* AgNiSn (P4/nmm): MACE-MPA-0 (machine-learned potential) (remark: without LO-TO splitting) highest phonon wavenumber at q = 0 (without LO–TO splitting) 174 cm^-1